α-cristobalite SiO2(101) with 4.9 single silanols per nm², band of the antisymmetric C-H stretch of CH3 bonded to O (2 modes per cell) at the reacting site after the step O-H* + Hf(MeCp)2Me(OMe) → O-Hf(MeCp)Me(OMe)* + MeCpH, 1.6 nm² cell
functional: PBEsol
remark: such values missed their lab check in r2SCAN+rVV10; the product may have lower forms
harmonic wavenumber (intensity-weighted mean): 2999 cm-1

OH-terminated amorphous InGaZnO4 (6.9 OH nm⁻²), band of the Hf-O stretch of O bonded to Hf and two Zn (mixed with the symmetric Zn-O stretch of O bonded to Hf and two Zn; one mode per cell) at the reacting site before the step O-H* + O-HfCl3* → (O)2HfCl2* + HCl (earlier: HfCl4 binds at O-H and loses Cl as HCl), 1.2 nm² cell
functional: rev-vdW-DF2
remark: such values missed their lab check in r2SCAN+rVV10; one small patch, and a learned potential made the glass
harmonic wavenumber: 706 cm-1

GaAs (gallium(III) arsenide), complex formed by arsenic-site oxygen and antisite gallium on the arsenic sublattice (O_{As}–Ga_{As}), charge -1, Cs symmetry, local vibrational mode: the 2nd highest of 2 found about its light atoms
functional: RPBE at r2SCAN's lattice
harmonic wavenumber (64-site cell, one k-point): 368 cm-1

cubic zinc sulphide, antisite sulfur on the zinc sublattice (S_{Zn}), charge +2, Cs symmetry, further mode above the host's phonon bands: the 3rd highest of 7 calculated, largest on an S with 4 Zn as neighbours
functional: r2SCAN
remark: the structure may be metastable in r2SCAN; the ground state's spin is unsure; the defect has a further local mode, which wasn't calculated
harmonic wavenumber: 380 cm-1

bare (110)-oriented Mo, gain peak (mostly the umbrella of CH3 bonded to C; the 3rd highest in wavenumber of 3 such) in the infrared difference spectrum (after less before, reacting groups only, field normal to the surface, 20 cm-1 line width) of the step ZnEt2 → ZnEt* + Et*, 1.1 nm² cell
functional: r2SCAN+rVV10
remark: such values missed their lab check in r2SCAN+rVV10; the product may have lower forms
harmonic wavenumber: 1388 cm-1

GaN (gallium(III) nitride), complex formed by a fluorine interstitial and nitrogen-site phosphorus (F_{i}–P_{N}), charge +1, Cs symmetry, local vibrational mode: the 3rd highest of 4, an asymmetric Ga-P-Ga stretch, in a phonon gap
functional: r2SCAN
remark: its lab check passed, but had no case like this
harmonic wavenumber: 473 cm-1

hydroxylated α-Al2O3(0001) (15.3 bridging OH/nm²), band of the rock of CH3 bonded to O (4 modes per cell) at the reacting site after the step O-H* + SiPh(OMe)3 → O-SiPh(OMe)2* + MeOH, 1.4 nm² cell
functional: rev-vdW-DF2
remark: such values missed their lab check in r2SCAN+rVV10; the product may have lower forms
harmonic wavenumber (intensity-weighted mean): 1165 cm-1

bare (0001)-oriented Ru, band of the C-O stretch of CO bonded to Ru (one mode per cell) at the reacting site after the step Ni(CO)4 → Ni(CO)3* + CO*, 1.0 nm² cell
functional: PBEsol
remark: such values missed their lab check in r2SCAN+rVV10; the product may have lower forms
harmonic wavenumber: 1998 cm-1

bare (111)-oriented Ir, band of the rock of CH3 bonded to Si (the 3rd highest in wavenumber of 3 such; one mode per cell) at the reacting site after the step SiHMe3 → SiMe3* + H*, 1.0 nm² cell
functional: PBEsol
remark: such values missed their lab check in r2SCAN+rVV10; the product may have lower forms
harmonic wavenumber: 631 cm-1

TiN(111), with a full layer of NH in the places of the next N, band of the antisymmetric Ti-N stretch of N bonded to Mo and three Ti (mixed with the antisymmetric Ti-N stretch of NH bonded to three Ti; Mo-Cl stretch of Cl bonded to Mo; one mode per cell) at the reacting site after the step N-H* + MoO2Cl2 → N-MoO2Cl* + HCl, 0.9 nm² cell
functional: r2SCAN+rVV10
remark: such values missed their lab check in r2SCAN+rVV10; an idealized termination; the product may have lower forms; less sure, as it couples to atoms that were held
harmonic wavenumber: 408 cm-1
harmonic wavenumber with D in place of H: 400 cm-1

2H-MoS2 in P63/mmc, O on S's site next to Se on S's site, 2H polytype, at the measured lattice, charge 0, C1 symmetry, local vibrational mode: the 3rd highest of 4
functional: PBEsol
remark: may lie within the host's longitudinal optical band
harmonic wavenumber: 479 cm-1

bare Si(001)-2×1, band of the symmetric Si-Cl stretch of Cl bonded to Si (mixed with the Ge-Si stretch of Si bonded to three Cl and Ge; one mode per cell) at the reacting site after the step SiHCl3(g) → SiCl3* + H* (at the two atoms of one dimer (bare Ge and bare Ge)), 2.4 nm² cell
functional: rev-vdW-DF2
remark: the product may have lower forms
harmonic wavenumber: 492 cm-1